## Ga2La6Pd (No. 189)
r²SCAN results
real part of the dielectric function at 633 nm: -7.8
imaginary dielectric function ε2(633 nm): 20

## CuPt3Zn (No. 15)
r²SCAN results
N(EF) with SOC: 0.47 per eV per atom
cohesive energy with SOC: 4.45 eV atom⁻¹